Simulation summary

bare ruthenium (0001) substrate, band of the bend of CH bonded to two C and two Ru (mixed with the skeletal bend at CH bonded to two C and two Ru; bend of CH bonded to two C and Ru; the lower in wavenumber of 2 such; one mode per cell) at the reacting site after the step RuCp2 → Ru(C5H5)* + C5H5*, computational cell 1.0 nm² in area | r²SCAN+rVV10 (remark: such values missed their lab check in r2SCAN+rVV10; the product may have lower forms) | harmonic wavenumber: 786 cm-1
interstitial H near the GeO₂/Ge(001) interface, 7.7 Å into Ge from interface 2, 2 Ge bonds at q = +1, 1 Ge bonds at q = -1 | HSE06 (remark: one site in one model; shallow levels aren't counted; its depth differs with its charge) | thermodynamically stable charge state with the Fermi level at the Ge valence band maximum: 1 e | charge state of lowest formation energy at the Ge conduction band minimum: -1 e
titanium diboride (P6/mmm), vacancy-mediated chromium diffusion, Ti-site substitutional–vacancy pair, vacancy also on the Ti site | PBEsol on r²SCAN geometries (remark: the same calculation in r2SCAN missed its lab check; may not be converged with the cell's size) | extrinsic diffusion activation energy (fixed vacancy concentration): 5.45 eV
β-Ga2O3 (C2/m), Co on Ga's site, charge 0, on the Ga site with 6 O at 1.94 to 2.07 Å, atom: O with 3 Ga at 1.87 to 2.08 Å and 1 Co at 1.93 Å, 1.9 Å from the defect | PBEsol ΔSCF on r²SCAN geometries (remark: such values missed their lab check; the ground state's spin is unsure) | O 1s XPS chemical shift vs. the equivalent site in the defect-free crystal: 0.07 eV | O 1s core-level binding energy shift relative to the average over O sites in the perfect crystal: 0.19 eV
SiH3(NiPr2) adsorbed on hydroxylated monoclinic HfO2(001), with 7.6 bridging OH per nm², coverage 0.95 per nm², intact | ωB97M-V//r²SCAN+rVV10 (remark: not checked against measurements) | adsorbate binding energy Eb (more negative = stronger binding): -1.08 eV
amorphous In-Ga oxide (In:Ga = 2:1), In atom (bonded to 5 O at 2.04 to 2.23 Å), defect-free, quenched sample 8 | r²SCAN with semicore states (remark: such values missed their lab check, which had only other elements; a learned potential made the glass) | ¹¹⁵In quadrupole coupling C_Q (eQV_zz/h): 324 MHz
β-silicon nitride, complex of a silicon-on-nitrogen antisite defect and substitutional boron on the silicon site, at the N site with 3 Si neighbors (average distance 1.73 Å), spin moment 0 μB in the +2 charge state and 1 μB in the +1 charge state | r2SCAN (remark: from an extrapolated curve; such barriers missed their lab check, and real ones can be far lower) | classical electron-capture energy barrier from the crossing of the configuration-coordinate curves, initial charge +2: 2.05 eV
CaSi2 (R-3m), interstitial O next to a vacancy of Ca, in a hole beside the vacant site | RPBE + defect scattering theory (remark: not checked against measurements; probably only metastable against splitting into two defects) | direction-averaged residual resistivity per atomic percent in the dilute limit: 64.1 μΩ cm per at.%